[r2SCAN+SOC] Ca2 Ga1 Ir2 Si1 (P4mm, No. 99), Na_Ca center (8-fold site), 1 out of 8: density of electronic states g(E) within roughly 0.4 eV on either side of the Fermi level = 0.349 states/eV per atom
[SevenNet-0 (machine-learned potential)] Au8 Hf2 Zn1 (Immm, No. 71): mean atomic volume = 18.6 Å³/atom